HSE06 ΔSCF gives a Si atom (bonded to 2 N at 1.73 to 1.75 Å and 2 Si at 2.34 to 2.36 Å; bonded to the added N; 1.2 Å into the Si from the interface) at a regular Si-Si bond with added NH (charge 0; 0.8 Å into the Si from the interface) in a stack of nitrided SiO2 on Si(001) (remark: atoms' shifts narrowly missed their lab check; one small model of the interface; the frozen core made Si's shifts 12% too large in test molecules) a Si 2p CLS vs. the same atom with the defect absent of 0.27 eV.
PBEsol ΔSCF on HSE06 geometries predicts that a Si atom (bonded to 1 F at 1.64 Å and 4 O at 1.68 to 1.74 Å; bonded to the added F; 2.4 Å into the amorphous SiO2 from the interface at the Si face (0001) of 4H-SiC) at a regular C-C bond with added F (charge -1; 0.2 Å into the 4H-SiC from the interface at the Si face (0001) of 4H-SiC) in a stack of SiO2 on the {0001} faces of 4H-SiC (structural model 4) (remark: atoms' shifts narrowly missed their lab check; one small model of the interface; the passivant doesn't stay bonded at the defect; the frozen core made Si's shifts 12% too large in test molecules) has a Si 2p CLS vs. the same atom with the defect absent of -1.00 eV, a Si 2p core-level shift in the initial-state approximation, with respect to the same atom in the absence of the defect of -0.96 eV and a core-hole screening contribution to the Si 2p shift with respect to the same atom in the absence of the defect of -0.04 eV.